First-principles data

LDA predicts that a (101̄0) surface slab of Ag₅Al (~9 Å thick ({11-20} of the parent hexagonal lattice), outermost Ag replaced by Au) has a computed band gap of 0.00 eV.
HSE06 predicts that a (010) slab of Bi₂CaNbO₈ (space group Cmmm) (10.7 Å thick film) has a work function of 6.09 eV.
HSE06 predicts that a neutral In interstitial in Sc6In2N (space group Fm-3m) (36-atom cell) has a density of states within about 0.4 eV of the Fermi level of 0.684 states/eV per atom.
r2SCAN+rVV10 gives a neutral H interstitial in Li2MnTeO6 (space group C2) (30-atom cell, from the pure elements) (remark: doubtful: it includes the strain energy of another functional's geometry) a formation energy of -0.48 eV.